compound, symmetry, system, theory, remark, result
Ni4 Si5 V1, "P3m1, no. 156", in the VPt4Si5 lattice, r2SCAN, -, average nearest-neighbor distance 2.398 Å; average of the 8 shortest interatomic distances from the Ni site 2.564 Å
As2 Li2 Th1, "P-3m1, no. 164", -, LDA+SOC, -, electron band mass 0.47 m₀
helium (He), "Fm-3m, no. 225", -, HSE06+D3, doubtful: two programs disagree under rVV10, ρ_calc 0.519 g/cm3; average nearest-neighbor distance 2.626 Å; cell length a 3.714 Å; average of the 12 shortest interatomic distances from the He site 2.626 Å
CHBr3, P63, at 8 GPa, LDA, -, electron band mass 0.67 m₀